DFT-r2SCAN run on CaTi2Al20 (Fd-3m) finished: Ti 3d electron count per atom (filled states) = 3.4, centroid of the occupied Ti 3d PDOS (EF = 0) = -1.98 eV, Al 3p electron count per atom (filled states) = 2.1, centroid of the occupied Al 3p PDOS (EF = 0) = -3.99 eV
DFT-r2SCAN run on LaZn (Pmma) finished: real permittivity ε′ at 633 nm = -6.9, imaginary part of the dielectric function at 633 nm = 21
DFT-r2SCAN run on La10S19 (P42/n) finished: elastic stiffness constant C11 = 132 GPa, elastic stiffness constant C12 = 45.5 GPa, elastic stiffness constant C13 = 46.4 GPa, elastic stiffness constant C33 = 139 GPa, elastic stiffness constant C44 = 35.1 GPa, elastic stiffness constant C66 = 42.5 GPa
DFT-r2SCAN run on CuCrZrS4 (Cm) finished: atomic volume = 20 Å³ per atom
r2SCAN+rVV10 shifted to the HSE06 gap run on Na8As2Po (Immm) finished: calculated absorption onset energy minus bandgap = 0.25 eV, direct optical absorption onset E_onset at 10 μm⁻¹ = 2.35 eV, 589 nm absorption coefficient due to k-conserving transitions = 7.4 per μm, η_max of an ideal 0.5 μm thick solar cell (direct transitions only) = 19.1 %
DFT-r2SCAN run on Hf4SnC2S (P-6m2) finished: elastic stiffness constant C11 = 289 GPa, elastic stiffness constant C12 = 77.6 GPa, elastic stiffness constant C13 = 103 GPa, elastic stiffness constant C33 = 301 GPa, elastic stiffness constant C44 = 120 GPa
DFT-r2SCAN run on Sr2Pd3Zn (P63/mmc) finished: elastic shear modulus = 27.1 GPa, elastic modulus (E) = 72.6 GPa, Poisson's ratio = 0.34, crystallographic density Dx = 7.58 g cm⁻³, B = 75.6 GPa, AU = 0.55
DFT-r2SCAN run on indium antimonate (InSbO4) (P21/c), 121Sb Mössbauer spectroscopy finished: Sb isomer shift δ (vs. InSb) = 8.29 mm/s, eQV_zz(Sb) = -2.90 mm/s, Sb-site Vzz = 6.62 ×10²¹ V/m², Sb quadrupolar asymmetry parameter ηQ = 0.35